Computed values

Re(0001) clean surface, reaction W(CO)6 → W(CO)5* + CO* (dissociative adsorption), 1.05 nm² cell; transition-state theory on r²SCAN+rVV10 (remark: this method missed its lab check on barriers; a barrierless path may exist; a higher saddle may lie on the way; a lower path may exist; the saddle may be that of another motion); log10(k/s⁻¹) from the adsorbed state at 100 °C 9.2; log10(k/s⁻¹) from the adsorbed state at 200 °C 9.8; log10(k/s⁻¹) from the adsorbed state at 300 °C 10.2; log10(k/s⁻¹) from the adsorbed state at 400 °C 10.5
(101) face of α-cristobalite (SiO₂) bearing 4.9 single silanols (≡Si–OH) per square nanometre, reaction O-SnI3* + H2O → O-SnI2(OH)* + HI (co-reactant's ligand exchange; following O-H* + SnI4 → O-SnI3* + HI; the grafted Sn is bonded to one O of the surface), 1.63 nm² cell; transition-state theory on r²SCAN+rVV10 (remark: this method missed its lab check on barriers; the products lie above the transition state; the saddle may be that of another motion); log10(k/s⁻¹) from the adsorbed state at 300 °C 2.6; log10(k/s⁻¹) from the adsorbed state at 400 °C 3.9
H-terminated Si(100)-(2×1) with one H per dimer atom, reaction Si-H* + Ta(NMe2)5 → Si-NMe2* + TaH(NMe2)4 (ligand's swap with surface hydrogen), 1.18 nm² cell; transition-state theory on r²SCAN+rVV10 (remark: not checked against measurements); log10(k/s⁻¹) from the adsorbed state at 100 °C -5.6; log10(k/s⁻¹) from the adsorbed state at 200 °C -1.9; log10(k/s⁻¹) from the adsorbed state at 300 °C 0.5; log10(k/s⁻¹) from the adsorbed state at 400 °C 2.1
monoclinic HfO₂(-111) with a hydroxylated surface: terminal OH 2.3 nm⁻², bridging OH 2.3 nm⁻², H₂O 2.3 nm⁻², reaction O-H* + GaMe3 → O-GaMe2* + CH4 (first ligand exchange), 1.31 nm² cell; transition-state theory on ωB97M-V//r²SCAN+rVV10 (remark: r2SCAN+rVV10 missed its lab check on barriers; other bonds change too); log10(k/s⁻¹) from the adsorbed state at 100 °C 3.1; log10(k/s⁻¹) from the adsorbed state at 200 °C 5.3; log10(k/s⁻¹) from the adsorbed state at 300 °C 6.7; log10(k/s⁻¹) from the adsorbed state at 400 °C 7.7
otherwise clean Ge(001)-2×1, reaction AsHC(CH3)3* → AsH* + H* + CH2C(CH3)2(g) (β-hydride elimination; the group's β H atom goes to a surface Ge atom that is two bonds from its site) at the two atoms of one dimer (Ge-AsHC(CH3)3 and Ge-H), 2.56 nm² cell; transition-state theory on r²SCAN+rVV10 (remark: not checked against measurements; a lower path may exist); log10 of the rate coefficient for crossing the barrier, in s⁻¹, at 300 °C -5.9; log10 of the rate coefficient for crossing the barrier, in s⁻¹, at 400 °C -3.0; log10 of the rate coefficient for crossing the barrier, in s⁻¹, at 500 °C -0.9
β-Si₃N₄(0001) with respective NH₂ and NH surface densities of 6.0 and 6.0 nm⁻², reaction N-H* + Pt(MeCp)Me3 → N-Pt(MeCp)Me2* + CH4 (first ligand exchange), 1.50 nm² cell; transition-state theory on HSE06-D3(BJ)//r²SCAN+rVV10 with a ωB97M-V cluster correction (remark: r2SCAN+rVV10 missed its lab check on barriers); log10(k/s⁻¹) from the adsorbed state at 100 °C -18.4; log10(k/s⁻¹) from the adsorbed state at 200 °C -11.8; log10(k/s⁻¹) from the adsorbed state at 300 °C -7.6; log10(k/s⁻¹) from the adsorbed state at 400 °C -4.6
bare InN(10-10), reaction GaCl3(g) → GaCl2* + Cl* (dissociative adsorption; GaCl2 goes to the In atom and Cl to the N atom) at two top atoms that face each other across a trough (bare In and bare N), 1.61 nm² cell; transition-state theory on RPBE//r²SCAN+rVV10 (remark: r2SCAN+rVV10 missed its lab check on barriers; a carrier lies partly on the slab's underside); log10(k/s⁻¹) from the adsorbed state at 400 °C -1.5; log10(k/s⁻¹) from the adsorbed state at 550 °C 1.3; log10(k/s⁻¹) from the adsorbed state at 700 °C 3.1
otherwise bare GaSb(110), reaction H* + H* → H2(g) (recombinative desorption) at two bonded surface atoms (Ga-H and Sb-H), 1.58 nm² cell; transition-state theory on HSE06-D3(BJ)//r²SCAN+rVV10 (remark: r2SCAN+rVV10 missed its lab check on barriers); log10 of the rate coefficient for crossing the barrier, in s⁻¹, at 400 °C 4.4; log10 of the rate coefficient for crossing the barrier, in s⁻¹, at 550 °C 6.0; log10 of the rate coefficient for crossing the barrier, in s⁻¹, at 700 °C 7.1
clean InP(110) slab, etch step (*P)2(*PBr)InBr → the surface without it + InBr(g) (InBr leaving; once the site has reacted with 1 Br2), 1.47 nm² cell; transition-state theory on RPBE//r²SCAN+rVV10 (remark: not checked against measurements; a lower path may exist; a spin crossing wasn't calculated; the products lie above the transition state; this method's largest rise lies between other states); log10 of the rate coefficient for barrier crossing in s⁻¹ at 25 °C -18.9; log10 of the rate coefficient for barrier crossing in s⁻¹ at 250 °C -4.7; log10 of the rate coefficient for barrier crossing in s⁻¹ at 600 °C 2.8
amorphous InGaZnO₄ with a surface OH density of 6.9 nm⁻², reaction OH* + EtOH → OEt* + H2O (surface group's replacement), 1.16 nm² cell; transition-state theory on rev-vdW-DF2//r²SCAN+rVV10 (remark: not checked against measurements; one patch of a glass that a learned potential made; the barrier may be largely the molecule's release from another site; the products lie above the transition state); log10(k/s⁻¹) from the adsorbed state at 300 °C 8.2; log10(k/s⁻¹) from the adsorbed state at 400 °C 8.9
bare (100) surface of Si₀.₅Ge₀.₅, p(2×2) reconstructed with tilted dimers, etch step (*Ge)2(*SiF)GeF → (*Ge)2GeF2 + *Si (F moving from its neighbour; once the site has reacted with 1 F2), 1.22 nm² cell; transition-state theory on RPBE//r²SCAN+rVV10 (remark: r2SCAN+rVV10 missed its lab check on barriers; one random arrangement of the alloy); log10 rate constant for passage through the transition state (s⁻¹, T = 25 °C) -25.8; log10 rate constant for passage through the transition state (s⁻¹, T = 250 °C) -9.0; log10 rate constant for passage through the transition state (s⁻¹, T = 600 °C) -0.1
hydroxylated α-Al2O3(0001), with 15.3 bridging OH per nm², reaction O-H* + (O)2AlEt* → (O)3Al* + C2H6 (later ligand exchange; following O-H* + AlEt3 → O-AlEt2* + C2H6 and then O-H* + O-AlEt2* → (O)2AlEt* + C2H6; the grafted Al is bonded to two O and one OH of the surface), 1.37 nm² cell; transition-state theory on rev-vdW-DF2//r²SCAN+rVV10 (remark: r2SCAN+rVV10 missed its lab check on barriers); log10 of the rate coefficient for crossing the barrier, in s⁻¹, at 100 °C 0.4; log10 of the rate coefficient for crossing the barrier, in s⁻¹, at 200 °C 3.0; log10 of the rate coefficient for crossing the barrier, in s⁻¹, at 300 °C 4.7; log10 of the rate coefficient for crossing the barrier, in s⁻¹, at 400 °C 6.0
clean GaN(10-10), with one Si atom in the nearest like top site that isn't bonded to the site, reaction NH3(g) → NH2* + H* (dissociative adsorption; NH2 goes to the Ga atom and H to the N atom) at two bonded surface atoms (bare Ga and bare N), 1.32 nm² cell; transition-state theory on HSE06-D3(BJ)//r²SCAN+rVV10 (remark: r2SCAN+rVV10 missed its lab check on barriers; the adsorbed state is at another site); log10(k/s⁻¹) from the adsorbed state at 700 °C 8.2; log10(k/s⁻¹) from the adsorbed state at 900 °C 9.1; log10(k/s⁻¹) from the adsorbed state at 1100 °C 9.8
anatase TiO₂(001) ALD starting surface with 4.7 terminal hydroxyls (OH) per nm², reaction OH* + H2O2 → OOH* + H2O (surface group's replacement), 1.28 nm² cell; transition-state theory on RPBE//r²SCAN+rVV10 (remark: not checked against measurements; a higher saddle may lie on the way); log10(k/s⁻¹) from the adsorbed state at 300 °C 4.1; log10(k/s⁻¹) from the adsorbed state at 400 °C 5.4
Al(111) clean surface, reaction ZnEt* → Zn* + Et* (further dissociation; following ZnEt2 → ZnEt* + Et*; the grafted Zn is bonded to three Al of the surface), 1.10 nm² cell; transition-state theory on r²SCAN+rVV10 (remark: not checked against measurements); log10 of the rate coefficient for crossing the barrier, in s⁻¹, at 100 °C 3.1; log10 of the rate coefficient for crossing the barrier, in s⁻¹, at 200 °C 5.0; log10 of the rate coefficient for crossing the barrier, in s⁻¹, at 300 °C 6.3; log10 of the rate coefficient for crossing the barrier, in s⁻¹, at 400 °C 7.2
GaP(110), otherwise clean, reaction SH* → S* + H* (decomposition of an adsorbed fragment; the group's H moves to a surface P atom that is three or more bonds from its site, and its S atom bonds to a surface Ga atom that is two bonds from its site) at two bonded surface atoms (Ga-SH and P-H), 1.25 nm² cell; transition-state theory on rev-vdW-DF2//r²SCAN+rVV10 (remark: r2SCAN+rVV10 missed its lab check on barriers); base-10 logarithm of the first-order rate constant in s⁻¹ from the initial state at 400 °C 7.3; base-10 logarithm of the first-order rate constant in s⁻¹ from the initial state at 550 °C 8.1; base-10 logarithm of the first-order rate constant in s⁻¹ from the initial state at 700 °C 8.7
bare Au(111), reaction TiCl4 → TiCl3* + Cl* (dissociative adsorption), 1.16 nm² cell; transition-state theory on r²SCAN+rVV10 (remark: this method missed its lab check on barriers); log10(k/s⁻¹) from the adsorbed state at 300 °C 7.6; log10(k/s⁻¹) from the adsorbed state at 400 °C 8.2